First-principles data

At the DFT-PBE level, Mo2Al2CN3 (space group P3m1) shows a formation energy of -0.27 eV/atom.

According to DFT (LDA), trigonal CdPbTe2 (space group P3m1, No. 156) has an electron effective mass of 0.30 m_e.

According to PET-OMat-S (machine-learned potential), orthorhombic TaNbTi2Si4 (space group Pmmm, No. 47) (under 2.5 GPa) has a volume of 15.2 Å³/atom.

According to DFT-PBE, a freestanding sheet of HfSnSeS3 (uniaxial strain of +2% parallel to the shortest primitive vector) has an electron affinity of 6.40 eV.

According to PET-OMAD-S (machine-learned potential), orthorhombic WTiO4 (space group Cmmm, No. 65) has a volume of 10.7 Å³/atom.

At the DFT (LDA) level, Ba2GaTaO6 (space group Fm-3m) shows a volume of 12.7 Å³/atom.

According to revPBE, cubic Li2NaPb (space group Fm-3m, No. 225) (remark: without LO-TO splitting) has a highest zone-center phonon of 257 cm-1.

At the DFT-PBE level, trigonal Co5Al2Cu (space group P3m1, No. 156) shows a magnetic moment of 0.82 μB/atom.

At the HSE06@PBE level, WMo3S8 (space group Pmm2) shows a computed smallest direct gap of 2.000 eV.

At the DFT-r2SCAN level, monoclinic MgCdCu2O4 (space group Pm, No. 6) shows a volume of 12.4 Å³/atom.

According to r2SCAN+rVV10, orthorhombic CoNi3O4 (space group Cmmm, No. 65) (under uniaxial strain of +3% in the [001] direction) has a largest spin moment on one atom of 2.571 μB.

According to r2SCAN+rVV10, monoclinic HfPbSi4N8 (space group Pm, No. 6) (remark: doubtful) has a hole mass (harmonic mean over directions) of 1.461 m_e.